{"compound": "Al(CH3CH(CH2)CH3)3 adsorbed on Al-terminated RuAl(100) precovered with 3.7 Cl per nm²", "system": "1.61 nm² cell", "method": "r2SCAN+rVV10//rev-vdW-DF2", "remark": "the same calculation in rev-vdW-DF2 missed its lab check on clean surfaces", "adsorption energy (negative if bound) [eV]": -2.27, "change in adsorption energy from the clean surface (positive if weaker) [eV]": -0.45}
{"compound": "clean (111) surface of rhodium", "system": "surface Rh atom (bonded to 9 Rh, and to Co of the adsorbate; level with the adsorbate-free surface's top heavy atom; one of 3 alike) beside the adsorbed product of the step Co(C5H5)(CO)* → Co(C5H5)* + CO* (earlier: CoCp(CO)2 dissociates at its bond to CO), coverage 1.01 per nm²", "method": "RPBE ΔSCF on r2SCAN+rVV10 geometries", "remark": "its lab check passed, but had no case like this; may be in another magnetic state; the product may have lower forms", "core-level Rh 3d5/2 binding energy (from the Fermi level, calibrated to one measured line) [eV]": 306.95, "core-level Rh 3d5/2 binding-energy shift (relative to the substrate's own line) [eV]": -0.27}
{"compound": "β-Si3N4 (0001) with surface densities of 6.0 nm⁻² for NH2 and 6.0 nm⁻² for NH", "system": "N atom (in C4H12N2Si; bonded to 2 C and Si; N-C 1.38 to 1.45 Å, N-Si 1.75 Å) of the adsorbed product of the step N-SiH(NMe2)2* + H → N-SiH(NMe2)(NMeCH2)* + H2 (earlier: SiH(NMe2)3 binds at N-H and loses NMe2 as HNMe2), coverage 0.67 per nm²", "method": "r2SCAN ΔSCF on r2SCAN+rVV10 geometries", "remark": "its lab check passed, but had no case like this; the product may have lower forms", "core-level N 1s binding energy (from the vacuum level of the adsorbate-free surface, calibrated to one measured line) [eV]": 403.02, "core-level N 1s binding-energy shift (relative to the substrate's own line) [eV]": 2.60, "initial-state part of the N 1s shift (relative to the substrate's own line) [eV]": 1.90, "final-state (screening) part of the N 1s shift (relative to the substrate's own line) [eV]": 0.70}
{"compound": "interstitial-type O defect near the boundary of non-crystalline HfO2 on non-crystalline SiO2", "system": "5.3 Å into the amorphous HfO2 from interface 1, bonded to 2 O at charge +2, bonded to 3 Hf at charge -2", "method": "TASK", "remark": "one site in one model; a metastable level in HSE06; the defect moves or rebonds away from this site; not converged with the cell's size; the same calculation in HSE06 missed its lab check", "transition level above valence band of amorphous HfO2 (0/-1) [eV]": 1.52}
{"compound": "transition state in the aqueous oxidation of the Ge-H bond of Ge(SiH3)3-H (a cluster model of SiGe) by H2O2 with NH3", "system": "3 further explicit waters, etchant at 1 mol/L, its parts already together, one-step oxidation; at this point: Ge-O forms, H-O forms, Ge-H breaks, O-O breaks and H transfer", "method": "ωB97M-V/SMD//B3LYP-D4", "remark": "probably too high, as this functional overestimates saddles with a long O-O bond", "Ge-H Wiberg bond order (bond to the leaving group)": 0.62, "intrinsic atomic orbital charge on the central Ge [e]": -0.11, "intrinsic atomic orbital charge on the leaving H [e]": 0.09, "Ge-O Wiberg bond order (forming bond)": 0.16}
{"compound": "Al3V", "space_group": "I4/mmm, tetragonal", "system": "chemical (antisite) disorder, D022 structure, long-range order parameter 0.00, where 1 is ordered and 0 random, begun with parallel moments, atoms at rest, averaged over directions", "method": "LDA + Kubo-Greenwood on PBEsol geometries", "remark": "not checked against measurements; a cell changed shape, which a film might not allow", "residual resistivity of one spin channel alone (spin parallel to the starting moments) [μΩ cm]": 270, "residual resistivity of one spin channel alone (spin antiparallel to the starting moments) [μΩ cm]": 270}
{"compound": "bare β-Ga2O3(010)", "system": "ordered monolayer of the phosphonic acid C12H27O3P (R-PO(OH)2 → RPO3H* + H*, R = dodecyl, H* on a surface anion)", "method": "BEEF-vdW on rev-vdW-DF2 geometries", "remark": "not checked against measurements; the uncoated surface has a lower, rebuilt form; a small difference, which magnifies errors; at one density or more, protons moved, so the layer isn't quite the equation's product; at one density or more, includes a rearrangement of the surface", "reaction energy per added molecule (on going from 1.46 to 2.91 per nm², negative if favourable) [eV]": -3.5, "reaction energy per added molecule (on going from 2.91 to 4.37 per nm², negative if favourable) [eV]": -2.4}
{"compound": "monoclinic HfO2", "space_group": "P21/c", "system": "F on O's site next to La on Hf's site, charge -1, spin 1/2, on the O site with 3 Hf at a mean 2.08 Å, about C1 symmetry, nucleus: Hf with 7 O at 2.04 to 2.25 Å, 5.62 Å from the atom with the most spin", "method": "HSE06", "remark": "hardly checked against measurements for such a metal; this charge is never the stable one; the orbital term is left out, and may be large; the isotropic part lacks core polarization", "isotropic ¹⁷⁷Hf hyperfine coupling a [MHz]": 17.0, "axial ¹⁷⁷Hf hyperfine coupling b (A∥ = a + 2b) [MHz]": -0.42}
{"compound": "(V_O + 2H) defect near the interface of HfO2 with the GaN(0001) substrate", "system": "0.8 Å into the amorphous HfO2 from interface 1, the Ga face, (0001), of GaN against HfO2", "method": "HSE06", "remark": "one site in one model; the passivant doesn't stay bonded at the defect", "net spin moment (charge state +4) [μB]": 0.00}
{"compound": "diamond(111), with one H on each top C atom", "system": "etch step (*C)3CH + H(g) → (*C)2CH2 + *C• (H• breaking the C-C back bond), 0.88 nm² cell", "method": "HSE06-D3(BJ)//r2SCAN+rVV10 with a ωB97M-V cluster correction", "remark": "r2SCAN+rVV10 missed its lab check on barriers; a lower path may exist; semilocal DFT tends to lower or remove radicals' barriers", "activation barrier (from the adsorbed state) [eV]": 2.32, "transition-state energy (relative to the separated reactants) [eV]": 2.39, "reverse barrier [eV]": 0.70, "overall barrier (largest rise from any state to a later one) [eV]": 2.39}
{"compound": "gaseous Rh(acac)(CO)", "system": "name: (acetylacetonato)(carbonyl)rhodium", "method": "ωB97M-V//ωB97X-D3(BJ)", "Rh 4d share of the extra electron's orbital in the relaxed anion [%]": 52, "Rh 5s share of the extra electron's orbital in the relaxed anion [%]": 31, "O 2p share of the extra electron's orbital in the relaxed anion [%]": 6}
{"compound": "α-cristobalite SiO2(101) with 4.9 single silanols per nm²", "system": "band of the Si-O stretch of OH bonded to Si (mixed with the bend of OH bonded to Si; motion of the slab's own bonds; 9 modes per cell) at the reacting site before the step O-H* + Hf(OMe)4 → O-Hf(OMe)3* + MeOH, 1.6 nm² cell", "method": "PBEsol", "mean length of the stretching bonds [Å]": 1.641}
{"compound": "GaAs", "system": "Ta_Ga center, net spin 0 μB at charge +2 and 1 μB at charge +1", "method": "HISS", "remark": "such values missed their lab check", "vertical emission energy if radiative (electron capture at charge +2) [eV]": 1.44, "vertical photoionization energy (hole release from charge +2) [eV]": 0.27}
{"compound": "InAlP2 (space group P-4m2) in which Be replaces 3.12% of the Al atoms (3.4×10²⁰ cm⁻³)", "system": "ordered alloy, periodic array of neutral dopants, at the undoped r2SCAN lattice, no spin-orbit coupling", "method": "LAK on r2SCAN geometries", "remark": "not checked against measurements", "Fermi level below the valence band edge (undoped host with as many holes in jellium) [eV]": 0.141}
{"compound": "bare Cu(111)", "system": "O atom (in C10H14CuO4; bonded to C and Cu; one of 2 alike) of the adsorbed product of the step Cu(acac)2 → Cu(acac)* + acac*, coverage 1.14 per nm²", "method": "PBEsol ΔSCF on r2SCAN+rVV10 geometries", "remark": "its lab check passed, but had no case like this; the product may have lower forms", "core-level O 1s binding energy (from the Fermi level, calibrated to one measured line) [eV]": 530.98}
{"compound": "Ru_i in amorphous Y2O3", "system": "mean over cells' lowest sites", "method": "r2SCAN", "remark": "not checked against measurements; a learned potential made the glass", "transition level above valence band (+4/+3) [eV]": 0.84, "transition level above valence band (+3/+2) [eV]": 1.50, "transition level above valence band (+2/0) [eV]": 2.57}
{"compound": "bare tetragonal SrTiO3(001), SrO-ended", "system": "ordered monolayer of the thiol C10H5F17S (R-SH → RS* + H*, R = 1H,1H,2H,2H-perfluorodecyl, H* on a surface anion), 3.3 molecules per nm², 1 per cell", "method": "optB88-vdW on rev-vdW-DF2 geometries", "remark": "not checked against measurements", "reaction energy per molecule (from the uncoated surface and the gas, negative if favourable) [eV]": -2.39}
{"compound": "4H-SiC", "system": "C_i-C_i complex, 4H polytype, charge +1, Cs symmetry, local vibrational mode: the highest of 4, shared by the defect's C and C", "method": "HSE06 at r2SCAN's lattice", "harmonic wavenumber [cm-1]": 1713}
{"compound": "partially F-terminated AlN(0001) (three F to every four top Al atoms)", "system": "W atom (bonded to 6 F, and to F of the surface) of intact adsorbed WF6, coverage 1.00 per nm²", "method": "r2SCAN+rVV10", "remark": "the slab has an unscreened polarization field; a bond of the surface opens", "shortest bond length W-F [Å]": 1.80, "longest bond length W-F [Å]": 2.08, "bond length W-F (to the surface) [Å]": 2.07, "height above the adsorbate-free surface's top heavy atom [Å]": 1.4}
{"compound": "amorphous InGaZnO4 (cooled at 3 K/ps)", "system": "Zn atom (neighbours O at 1.91, 1.97 and 2.05 Å; H at 1.87 Å; nearest metal Zn at 3.12 Å; 1.87 Å from the defect) at an O vacancy holding one H (charge +1; as H on metal; the missing O was bonded to 2 In and 2 Zn; nearest metals Zn at 1.9 Å, In at 2.0 Å, Zn at 2.3 Å, In at 2.4 Å and Ga at 3.4 Å)", "method": "HSE06 ΔSCF on r2SCAN geometries", "remark": "not checked against measurements; a learned potential made the glass; without the cell's charged background, about 0.2 eV higher per unit of positive charge", "core-level Zn 2p binding-energy shift (relative to its element's mean in the defect-free film) [eV]": 0.33}
{"compound": "Si dangling bond (backed by three C) with N in place of the Si near the interface of SiO2 on the polar faces of 4H-SiC (model 3)", "system": "0.7 Å into the 4H-SiC from interface 1, the Si face, (0001), of 4H-SiC against SiO2", "method": "r2SCAN", "remark": "one site in one model; one charge is only metastable; the same calculation in HSE06 missed its lab check", "transition level above valence band of 4H-SiC (0/-1) [eV]": 2.63, "transition level above valence band of 4H-SiC (-1/-2) [eV]": 3.10}
{"compound": "amorphous In-Ga-Zn-O (In:Ga:Zn = 1:3:2)", "system": "In atom (bonded to 4 O; to 5 O without the defect; 2.63 Å from the defect) at interstitial H (charge -1; as a hydroxyl; nearest metals Ga at 2.4 Å, Zn at 2.5 Å, In at 2.6 Å, Zn at 2.8 Å and Zn at 2.8 Å)", "method": "r2SCAN", "remark": "such values missed their lab check, which had only other elements; a learned potential made the glass; metals trap two of the electrons, and in HSE06 such forms are almost never as stable as charge +1", "quadrupole coupling C_Q of ¹¹⁵In [MHz]": -262, "field-gradient asymmetry η": 0.89}
{"compound": "reaction TaH(Cp)* → TaH* + (Cp)* on N-terminated ε-TaN(10-11)", "method": "rev-vdW-DF2", "remark": "this method missed its lab check; a much lower path may exist; only an estimate, as no saddle converged", "activation barrier from the adsorbed reactant [eV]": 2.19}
{"compound": "reaction Ir(C2H4)2(Cp)* → Ir(C2H4)(Cp)* + C2H4* on Ir(211) precovered with 7.7 NH per nm²", "system": "1.82 nm² cell", "method": "rev-vdW-DF2", "remark": "the barrier may be too high, as the path starts above the reactants' lowest state; DFT didn't follow the whole path", "Ir-C distance in the transition state (breaking bond) [Å]": 2.15, "magnitude of the transition state's imaginary frequency (rigid slab) [cm-1]": 149, "net Bader charge on the adsorbate in the transition state [e]": -0.31, "zero-point correction to the forward barrier [eV]": -0.02}
{"compound": "interfacial H in the Ir(111)/N-TaN(0001) coincidence interface (N-terminated TaN, WC structure type)", "system": "one solute atom per 1.02 nm², matched at 16:13 surface cells, rotated by 13.9°, TaN strained by 2.7% and 2.7%", "method": "r2SCAN", "remark": "not checked against measurements; an idealized interface, with no sites tried inside the TaN; the fracture surfaces are metastable", "free-surface segregation energy from an interstitial site in bulk Ir (negative if bound) (solute on the Ir fracture surface) [eV]": -1.60}
{"compound": "Ni2Si", "space_group": "Pnma, orthorhombic", "system": "Br at a vacancy trap on the Si sublattice", "method": "r2SCAN", "remark": "not checked against measurements; the whole cell distorts with the interstitial, so it may depend much on the cell's size; the small cell strains the interstitial, raising its energy", "log10 of the vacancies per host atom needed to trap half of the Br (100 °C)": -69.5, "log10 of the vacancies per host atom needed to trap half of the Br (400 °C)": -38.6, "log10 of the vacancies per host atom needed to trap half of the Br (800 °C)": -24.2}
{"compound": "monoclinic ZrO2", "space_group": "P21/c", "system": "Co on Zr's site, charge +1, spin 2, about C1 symmetry, nucleus: Zr with 7 O at 2.04 to 2.28 Å, 3.15 Å from the atom with the most spin", "method": "HSE06", "remark": "hardly checked against measurements for such a metal; a lower, rearranged state exists; the ground state is unsure; the isotropic part lacks core polarization", "axial ⁹¹Zr hyperfine coupling b (A∥ = a + 2b) [MHz]": -0.72}
{"compound": "the gas-phase dissociative ionization e⁻ + Hf(OMe)4(OMe2) → Hf(OMe)4 + Me2O⁺ + 2 e⁻", "method": "PBE0-D3(BJ)//ωB97X-D3(BJ)", "remark": "not checked against measurements", "thermochemical threshold energy at 0 K [eV]": 9.98}
{"compound": "interphase-boundary diffusion of Pt along coincidence-matched Rh(111)/Al-terminated α-Al2O3(0001)", "system": "matched at 3:1 surface cells, rotated by 30°, Al2O3 strained by -2.2% and -2.2%", "method": "r2SCAN", "remark": "this method missed its lab check; an idealized interface; the cell's two interfaces act on each other across the thin layer", "segregation energy from its most stable site in bulk Rh (negative if bound) [eV]": 0.02}
{"compound": "intermediate in the aqueous oxidation of the Si-H bond of Si(SiH3)(OH)2-H (a cluster model of silicon) by H2O2 with NH3", "system": "3 further explicit waters, etchant at 1 mol/L, its parts already together, multistep oxidation; at this point: adduct", "method": "ωB97M-V/SMD//B3LYP-D4", "Si-H Wiberg bond order (bond to the leaving group)": 0.82, "intrinsic atomic orbital charge on the central Si [e]": 1.22, "intrinsic atomic orbital charge on the leaving H [e]": -0.22}
{"compound": "nitrogen-doped polar orthorhombic Hf0.5Zr0.5O2 (space group Pca2_1), N on 3.12% of anion sites, compensating V_O on 1.56% of O sites", "system": "(001) film at -2% biaxial strain, one quasi-random Hf16Zr16O61N2 cell, uniform polarization reversal with the polar and spacer layers swapping roles", "method": "r2SCAN", "remark": "the same calculation in r2SCAN+rVV10 missed its lab check; real films switch at far lower fields", "intrinsic coercive field from the path's steepest slope (forward) [MV/cm]": 12.3, "intrinsic coercive field from the path's steepest slope (backward) [MV/cm]": 8.7}
{"compound": "gas-phase dissociative ionization e⁻ + V(NMe2)3 → V(NMe2)2 + NMe2⁺ (rearranged) + 2 e⁻", "method": "B2GP-PLYP-D3(BJ)//ωB97X-D3(BJ)", "remark": "not checked against measurements", "thermochemical threshold energy at 0 K [eV]": 8.92}